Simulation summary

formula & case & method & remark & theoretical average energy of the spin-majority Re d gap state, referenced to the valence-band maximum [eV] & theoretical E$_{d}$,min − E$_{V}$ for the majority-spin Re d level in the gap [eV] & theoretical majority-spin Re d gap-level top, E − E$_{VBM}$ [eV] & occupation of the Re d level in the gap, majority spin [%] & Re contribution to the Re d level within the band gap, majority-spin channel [%] \\
\hline
monoclinic β-Ga$_{2}$O$_{3}$ (C2/m) with 4.17% of the Ga atoms replaced by Re (1.6×10²¹ cm⁻³) & periodic array of neutral dopants, site beside 6 O, at the undoped r2SCAN lattice, site symmetry m, no spin-orbit coupling & TASK on r2SCAN geometries & not checked against measurements; dopant states pin the Fermi level, so the carrier count is an estimate & 3.00 & 2.78 & 3.22 & 100 & 79 \\